Simulation summary

We ran r2SCAN on Ti3Nb2C4 (space group C2/m) (-1.2% biaxial strain in the (010) plane) and found that its longest distance from Nb to its first shell of neighbours is 2.210 Å and its strain normal to the (010) plane is 0.614 %.
When NbW₅Ta₆ (space group Immm) ((001) in-plane biaxial strain of -1.5%) is calculated with r2SCAN, the longest distance from Nb to its first shell of neighbours is 2.844 Å and the strain normal to the (001) plane is 1.734 %.
When HfNb2MoC4 (space group C2/m) (-0.75% uniaxial strain along [001]) is calculated with r2SCAN, the longest distance from Nb to its first shell of neighbours is 2.264 Å and the mean transverse strain is 0.196 %.
We ran r2SCAN on NbHf₂TiO₈ (space group Cm) (-1.2% uniaxial deformation along [001]) and found that its longest distance from Nb to its first shell of neighbours is 2.046 Å and its mean transverse strain is 0.453 %.
We ran r2SCAN on Nb₃TaAs₄Se₄ (space group C2) (at 2.5 GPa) and found that its longest distance from Nb to its first shell of neighbours is 2.980 Å and its change in volume is -2.014 %.
When Nb₂PdSe₆ (space group C2/m) ((100) in-plane biaxial strain of -1.5%) is calculated with r2SCAN+D3(BJ), the longest distance from Nb to its first shell of neighbours is 2.640 Å and the strain normal to the (100) plane is 1.427 %.
We ran r2SCAN on VNb₃O₈ (space group Pmmm) (-2.4% uniaxial deformation along [100]) and found that its longest distance from Nb to its first shell of neighbours is 2.066 Å and its mean transverse strain is 0.784 %.
When Ta2NbSbO10 (space group Pm) (+3% biaxial strain in the (010) plane) is calculated with PBEsol, the longest distance from Nb to its first shell of neighbours is 2.110 Å and the strain normal to the (010) plane is 0.739 %.
We ran r2SCAN on CoNb₁₅ (space group Cmmm) (-0.8% uniaxial deformation along [010]) and found that its longest distance from Nb to its first shell of neighbours is 3.333 Å and its mean transverse strain is 0.353 %.
We ran r2SCAN on Ru₃NbO₈ (space group C2/m) ((001) in-plane biaxial strain of +1%) and found that its longest distance from Nb to its first shell of neighbours is 1.998 Å and its strain normal to the (001) plane is -1.513 %.
We ran r2SCAN on NbMgSr₂O₆ (space group C2/m) ((001) in-plane biaxial strain of -3%) and found that its longest distance from Nb to its first shell of neighbours is 1.966 Å and its strain normal to the (001) plane is 2.471 %.
When TaNb5P6 (space group Amm2) (-1% biaxial strain in the (100) plane) is calculated with r2SCAN, the longest distance from Nb to its first shell of neighbours is 2.537 Å and the strain normal to the (100) plane is 0.717 %.
We ran r2SCAN on Al₃Ru₄Nb (space group Cmmm) ((100) in-plane biaxial strain of -0.8%) and found that its longest distance from Nb to its first shell of neighbours is 3.035 Å and its strain normal to the (100) plane is 0.573 %.
We ran r2SCAN on Mo₃WNb₃ (space group Fmm2) (-0.75% uniaxial deformation along [010]) and found that its longest distance from Nb to its first shell of neighbours is 3.326 Å and its mean transverse strain is 0.271 %.
When NbBiO₄ (space group Cmc2₁) is calculated with r2SCAN, the longest distance from Nb to its first shell of neighbours is 2.193 Å.
When NbHf₃O₈ (space group Cmmm) (-2% uniaxial deformation along [001]) is calculated with r2SCAN, the longest distance from Nb to its first shell of neighbours is 2.185 Å and the mean transverse strain is 0.787 %.